Computed values

## gaseous Pt(CO)4, name: tetracarbonylplatinum
ωB97M-V//ωB97X-D3(BJ) results
remark: not checked against measurements
IP_vert: 9.14 eV
adiabatic electron affinity (optimised anion fragmented but still loosely held together): 0.63 eV
negative-ion vertical detachment energy (ion made up of loosely held fragments): 1.32 eV

## HF-mediated Si–N bond cleavage in the Si(NHSiH3)3-NH2 cluster model of SiN_x in water, 3 additional explicit water molecules, 1 M etchant, associative mechanism
r²SCAN-D4/SMD//B3LYP-D4 results
remark: this method missed its lab check; the change with temperature is unreliable; ωB97M-V's Si-N barriers are far below those from measured etch rates
log10 of the pseudo-first-order Eyring rate constant per bond in s⁻¹ at 80 °C and 1 mol/L etchant: 9.3

## low-density amorphous InGaZnO4 (4.75 g/cm³), In atom (bonded to 5 O; 2.55 Å from the defect) at interstitial H (charge +1; as a hydroxyl; nearest metals Zn at 2.5 Å, In at 2.6 Å, Ga at 2.6 Å, Zn at 2.6 Å and Zn at 2.8 Å)
HSE06 on r²SCAN geometries results
remark: such values missed their lab check, which had only other elements; a learned potential made the glass; includes a lasting rearrangement of the glass
quadrupole coupling constant C_Q of ¹¹⁵In: 186 MHz

## SiH3(NEt2) adsorbed on fluorinated α-Al2O3(0001), with 15.3 bridging F per nm², coverage 0.73 × 10¹⁴ cm⁻², molecular state
RPBE-D3//r²SCAN+rVV10 results
remark: not checked against measurements
energy of adsorption, negative when adsorption is favorable: -0.41 eV

## CH3CH2OH* + F* → CH3CH2O* + HF* on Ir(111)
harmonic transition-state theory on RPBE//rev-vdW-DF2 results
log10 of the reverse rate coefficient in s⁻¹ per surface site at 300 °C, for unit coverages of the reacting species: 12.5

## reaction Ni(acac)* → Ni* + acac* on Al/Ni-terminated NiAl(110) precovered with 6.4 O per nm², 0.94 nm² cell, acac: acetylacetonate
harmonic transition-state theory on optB88-vdW//rev-vdW-DF2 results
remark: the same calculation in rev-vdW-DF2 missed its lab check on clean surfaces' barriers; the surface itself rearranges; the saddle has no imaginary mode on a rigid slab; the search may have missed a lower arrangement of the layer
log10(k_1/s⁻¹), forward step, T = 200 °C: 5.7
log10(k_1/s⁻¹), forward step, T = 300 °C: 6.8
log10(k_1/s⁻¹), forward step, T = 400 °C: 7.6

## AlN (wurtzite), B content 16.7% of cation sites, zero pressure, one Al40B8N48 SQS, single-domain state
r²SCAN+rVV10 results
remark: this method missed its lab check
d33: 3.9 pm/V
d31: -1.6 pm/V
d15: -1.0 pm/V
film piezoelectric modulus d33,f under substrate clamping, along c: 2.92 pm/V

## VOBr2⁻ formation by electron attachment to gas-phase VOBr3 with loss of a neutral bromine atom
r²SCAN-D4//ωB97X-D3(BJ) results
remark: not checked against measurements
minimum energy thermochemically required for the reaction at 0 K: 0.40 eV

## bare tungsten(110), tricarbonyl(trimethylenemethane)ruthenium adsorbed on a full inhibitor layer of butylphosphonic acid (bound by BuPO3H2 → PC4H10O3* + ½ H2; 5.4 per nm²), less one molecule per cell,, cell footprint 1.48 nm²
rev-vdW-DF2//r²SCAN+rVV10 results
remark: not checked against measurements; the reference layer relaxed to a lower form
molecular adsorption energy (negative if bound): -0.35 eV

## interstitial H in non-crystalline Ga-Zn oxide of metal ratio Ga:Zn = 1:1, number of atoms: 162, sample index: 3
HISS + transition-state theory with r²SCAN prefactors results
remark: a learned potential made the glass; the activation energy is too high, to judge by measurements
log10 D (cm²/s) at 100 °C, E_F at the CBM, with trapping in charge state -1: -29.8
log10 D (cm²/s) at 200 °C, E_F at the CBM, with trapping in charge state -1: -23.5
log10 D (cm²/s) at 300 °C, E_F at the CBM, with trapping in charge state -1: -19.5
log10 D (cm²/s) at 400 °C, E_F at the CBM, with trapping in charge state -1: -16.6

## Cu (Fm-3m), S on Cu's site at the 1/2⟨110⟩ edge dislocation, Burgers vector 1/2⟨110⟩, line along ⟨112⟩, glide plane (111), one defect per 8.7 Å of line
GGA-PBEsol results
distance between S and its closest neighboring atom at the core: 2.36 Å
net charge of S at the dislocation core from Löwdin population analysis: -0.66 e
distance of the lowest-energy site from the dislocation core centre: 3.7 Å
ΔV/V (Voronoi) of its most favorable site in the clean core: -2.4 %

## Sn on Ga's site with added H near the interface of amorphous Al2O3 on amorphous InGa3Zn2O8, 2.2 Å into the amorphous InGa3Zn2O8 from interface 1
HISS results
remark: one site in one model; not checked against measurements
H binding energy with E_F at the valence band edge of a-InGa3Zn2O8 (free-atom reference, positive = bound): 5.95 eV
binding energy E_b referenced to an isolated H atom, positive for a bound state, for the Fermi level at the middle of the amorphous InGa3Zn2O8 band gap: 4.04 eV
binding energy E_b referenced to an isolated H atom, positive for a bound state, for the Fermi level at the conduction band minimum of amorphous InGa3Zn2O8: 2.14 eV

## the aqueous cleavage of the Sc-O bond of Sc(OH)F(H2O)-OSc(OH)2(H2O) (a cluster model of Sc2O3) by OH⁻, 3 further explicit waters, etchant at 1 mol/L, hydrolysis
ωB97M-V/SMD//B3LYP-D4 results
remark: this method missed its lab check; the change with temperature is unreliable; the metal has fewer neighbors than in many solids, so may react far more easily than its film; the metal may hold too few waters; ωB97M-V's barriers on metals are below measured ones; forms with a further bridge, which can be much lower, were left out
overall free-energy barrier ΔG‡ (80 °C, largest climb from the reactants or any earlier minimum): 48.1 kJ mol⁻¹
log10 of the pseudo-first-order Eyring rate constant per bond in s⁻¹ at 80 °C and 1 mol/L etchant: 5.8

## Sr-Co-Al compound SrCo2Al9 (#191), r²SCAN geometry
r²SCAN + Boltzmann transport with a constant relaxation time results
remark: this method missed its lab check on Hall coefficients for a constant mean free path
ordinary Hall effect (OHE) coefficient in a weak a-axis magnetic field at 295 K (negative for electrons): 11.4 ×10⁻¹⁰ m³/C
ordinary Hall resistivity per unit field ρ_H/B at 295 K for weak B along c (negative for electron-like conduction): 11.2 ×10⁻¹⁰ m³/C
directionally averaged low-field Hall coefficient R_0 at T = 295 K: 11.4 ×10⁻¹⁰ m³/C

## barium aluminum germanide (Ba3Al2Ge2) (#71), structure optimized with r2SCAN, axes chosen so that c > b > a
PBEsol + Boltzmann transport with a constant relaxation time results
remark: the same calculation in r2SCAN missed its lab check on Hall coefficients for a constant mean free path; a component's sign depends on the scattering that is assumed; so anisotropic that a polycrystal's value can lie far from the mean
ordinary Hall effect (OHE) coefficient in a weak a-axis magnetic field at 295 K (negative for electrons): 42.6 ×10⁻¹⁰ m³/C
weak-field ordinary Hall coefficient at 295 K with the magnetic field along the b axis: 0.269 ×10⁻¹⁰ m³/C
ordinary Hall resistivity per unit field ρ_H/B at 295 K for weak B along c (negative for electron-like conduction): 1.37 ×10⁻¹⁰ m³/C
directionally averaged low-field Hall coefficient R_0 at T = 295 K: 14.7 ×10⁻¹⁰ m³/C

## bare TiSi2 (C54) (001), reaction Hf(NMe2)4 → C8H23HfN4* + H* (by C-H scission; Hf(NMe2)4 = tetrakis(dimethylamido)hafnium) at a full inhibitor layer of trimethoxy(propyl)silane (bound by Si(nPr)(OMe)3 → SiC5H13O2* + CH3O*; 1.3 per nm²), cell footprint 1.57 nm²
r²SCAN+rVV10 results
remark: an unconfirmed saddle; the slab has a lower form
C–H distance between the reacting atoms in the transition state: 1.75 Å
H–Ti distance between the reacting atoms in the transition state: 1.84 Å
C–Si distance between the reacting atoms in the transition state: 3.50 Å